When a Mg<sub>6</sub>AuGa(100) slab (space group I4/mmm) (thickness t = 12.3 Å) is calculated with DFT-PBEsol, the work function is 3.84 eV.

When a NiAuSn<sub>4</sub>(010) slab (space group P2<sub>1</sub>/c) (thickness t = 12.7 Å) is calculated with DFT-HSE06, the work function is 4.43 eV.

When an In<sub>3</sub>BiTe(010) slab (space group P2<sub>1</sub>/m) (thickness t = 4.7 Å) is calculated with vdW-DF-cx (remark: doubtful), the work function is 4.01 eV.

When a Pt<sub>8</sub>Ge(001) slab (space group I4/mmm) (thickness t = 4.0 Å) is calculated with SCAN+rVV10, the work function is 5.82 eV.

When a TiMo<sub>2</sub>(110) slab (space group I4/mmm) (thickness t = 4.4 Å) is calculated with DFT-r2SCAN, the work function is 4.49 eV.

We ran TM on a SrRhAs(11-20) slab (space group P6<sub>3</sub>/mmc) (thickness t = 6.2 Å) and found that its work function is 3.15 eV.

When a Hf<sub>2</sub>TaC<sub>2</sub>N(11-20) slab (space group P3m1) (thickness t = 4.8 Å) is calculated with HSE12s, the work function is 3.64 eV.

We ran r²SCAN+SOC on a NbPtGe(010) slab (space group P2<sub>1</sub>/m) (thickness t = 3.9 Å) and found that its work function is 4.56 eV.

When the (001) surface of RhGe (space group Pnma) (6.5 Å film) is calculated with DFT-PBEsol, the work function is 4.67 eV.

We ran GAM on a Sr<sub>2</sub>Ni<sub>4</sub>GeSi(10-10) slab (space group P-3m1) (thickness t = 3.5 Å) and found that its work function is 3.65 eV.

We ran TM on a Ti<sub>4</sub>VN<sub>4</sub>(001) slab (space group I4/m) (thickness t = 4.2 Å) and found that its work function is 2.96 eV.

When a film with its surfaces parallel to the (100) planes of SrMnSi (slab thickness of about 10 Å, surface indexed in the ordered cell) is calculated with HSE12 (remark: doubtful), the work function is 3.04 eV.

When a BaAg<sub>2</sub>Al<sub>2</sub>(100) slab (space group I4/mmm) (thickness t = 6.7 Å) is calculated with DFT-r2SCAN, the work function is 3.04 eV.

When a (100)-oriented surface of iridium oxide (IrO<sub>2</sub>) (space group P4<sub>2</sub>/mnm) (thickness t = 6.7 Å) is calculated with DFT (LDA), the work function is 6.55 eV.

We ran DFT-r2SCAN on a sheet of Ti3Se2 (space group I4/mmm) (1 layer) and found that its work function is 4.27 eV.

We ran DFT-r2SCAN on a WRh(110) slab (space group P4/mmm) (thickness t = 11.6 Å) and found that its work function is 4.55 eV.